Crystal, Space group, Case, Method, Result
Ti2WAl2, C2/m, -, PBEsol, lowest zone-center optical phonon frequency (negative if imaginary) 129.2 1/cm
RbLiSe, P4/nmm, +2.4% uniaxial strain along [100], PBEsol, lowest zone-center optical phonon frequency (negative if imaginary) 66.37 1/cm; mean clamped-ion dielectric constant 4.200; long-wavelength index of refraction (isotropic average) 2.050